| Formula | Space group | Functional | Remark | Enthalpy of formation [eV/atom] |
|---|---|---|---|---|
| CaAs2 | P21/m | BLYP+D3(BJ) | doubtful: it includes the strain energy of another functional's geometry | -0.92 |
| FeCoPt₆Ni₆ | Cm | SevenNet-0 (machine-learned potential) | - | 0.09 |